- Sr3Ga2Ge4 [No. 157]: anisotropic Eliashberg theory in r2SCAN superconducting temperature by anisotropic Eliashberg theory in r2SCAN 4.0 K
- HfTaCN [No. 123]: anisotropic Eliashberg theory in r2SCAN superconducting temperature by anisotropic Eliashberg theory in r2SCAN 12.2 K
- Nd3Th [No. 221]: anisotropic Eliashberg theory in r2SCAN superconducting temperature by anisotropic Eliashberg theory in r2SCAN 7.2 K
- YZn10Al2 [No. 69]: anisotropic Eliashberg theory in r2SCAN superconducting temperature by anisotropic Eliashberg theory in r2SCAN 0.2 K
- Nb4Sn [No. 65]: anisotropic Eliashberg theory in r2SCAN superconducting temperature by anisotropic Eliashberg theory in r2SCAN 12.7 K [experiment: Nb0.8Sn0.2 (alloy, A15 (Cr3O type), Pm-3n): superconducting temperature 5.6 K (highly disordered, fired at 1800 C for 3 h)]
- SrCu2Be [R-3m]: anisotropic Eliashberg theory in r2SCAN superconducting temperature by anisotropic Eliashberg theory in r2SCAN 0.7 K
- NdTh4As5 [No. 87]: anisotropic Eliashberg theory in r2SCAN superconducting temperature by anisotropic Eliashberg theory in r2SCAN 0.0 K
- Ti2Mo2In [No. 139]: anisotropic Eliashberg theory in r2SCAN superconducting temperature by anisotropic Eliashberg theory in r2SCAN 0.6 K
- Sc6O5 [No. 12]: anisotropic Eliashberg theory in r2SCAN superconducting temperature by anisotropic Eliashberg theory in r2SCAN 9.2 K
- Ti2VAl5B16 [No. 191]: anisotropic Eliashberg theory in r2SCAN superconducting temperature by anisotropic Eliashberg theory in r2SCAN 0.3 K
- Ti4N3 [No. 13]: anisotropic Eliashberg theory in r2SCAN superconducting temperature by anisotropic Eliashberg theory in r2SCAN 0.7 K
- Au2In3 [No. 164]: anisotropic Eliashberg theory in r2SCAN superconducting temperature by anisotropic Eliashberg theory in r2SCAN 1.7 K